{"compound": "YIrSi3", "space_group": "I4mm", "system": "Ge substituting for Si (5-fold site), 1 in 15", "method": "PET-OMat-S (machine-learned potential)", "energy of substitution [eV]": 0.33}
{"compound": "Mg2VO4", "space_group": "Fd-3m", "system": "Ti substituting for V, 1 in 4", "method": "DFT (PBEsol)", "energy of substitution [eV]": -2.56}
{"compound": "ZnAl2O4 spinel", "system": "substitutional H impurity at the O site, 1 out of 16", "method": "MACE-MPA-0 (machine-learned potential)", "energy of substitution [eV]": 5.05}
{"compound": "CaMg6Y", "space_group": "P4/mmm", "system": "Zn substituting for Mg (site 1 of 2), 1 in 24", "method": "DFT (PBEsol)", "energy of substitution [eV]": 0.00}